{"compound": "GaMo2N", "space_group": "P63/mmc", "method": "PBEsol", "enthalpy of formation [eV atom⁻¹]": -0.27}
{"compound": "BaIrO4", "space_group": "P-1", "system": "(001) surface", "method": "r2SCAN", "specific surface energy [J/m^2]": 0.46}
{"compound": "La4Pb8S22V5", "space_group": "P-1", "method": "HSE06", "calculated Eg [eV]": 1.27}
{"compound": "BCdO3Rb", "space_group": "P213", "method": "r2SCAN+rVV10", "bulk modulus [GPa]": 53}
{"compound": "C2TaV2Zn(10-10) surface", "space_group": "P63/mmc", "method": "r2SCAN", "specific surface energy [J/m^2]": 1.96}
{"compound": "ScTe2(0001) surface", "space_group": "P-3m1", "method": "r2SCAN+rVV10", "workfunction [eV]": 5.99}
{"compound": "GdHf6O16Ta", "space_group": "P1", "method": "HSEsol", "calculated Eg [eV]": 5.20}
{"compound": "NbRe2Ta2W4(219) surface", "space_group": "I4/mmm", "method": "r2SCAN", "specific surface energy [J/m^2]": 3.62}
{"compound": "Al4La3", "space_group": "Cmcm", "method": "r2SCAN", "density ρ [g cm⁻³]": 4.41, "E_compound − E_competing phases [meV/atom]": 89, "cohesive energy Ec [eV atom⁻¹]": 4.15, "DOS at the Fermi level [per eV per atom]": 0.64}
{"compound": "Sc2W7", "space_group": "I4/mmm", "system": "spin-unpolarized", "method": "r2SCAN+rVV10", "enthalpy of formation [eV atom⁻¹]": 0.23}
{"compound": "HfN2Sc", "space_group": "P63/mmc", "system": "neutral missing N atom, μ_N at the N-rich limit", "method": "r2SCAN", "formation energy [eV]": 3.86}
{"compound": "GeMg2Te4", "space_group": "I-4", "method": "the study of doping limits (r2SCAN+rVV10, against HSE06's band edges)", "p-type Fermi level limit above Ev [eV]": 0.40, "n-type Fermi-level pinning position below the conduction band edge [eV]": 0.00, "lower of the n-type and p-type doping limits [eV]": 0.00}
{"compound": "S2Sb5Se5(201) surface", "space_group": "C2/m", "method": "r2SCAN+rVV10", "specific surface energy [J/m^2]": 0.21}
{"compound": "Ba4CaGa2Sb", "space_group": "I4/mcm", "method": "r2SCAN", "mean atomic volume [Å³ per atom]": 38.9}
{"compound": "CaGa3NiY", "space_group": "P-4m2", "method": "r2SCAN", "mean atomic volume [Å³ per atom]": 20.4}
{"compound": "CaLu2O4", "space_group": "Fd-3m", "method": "HSE06", "calculated Eg [eV]": 5.44}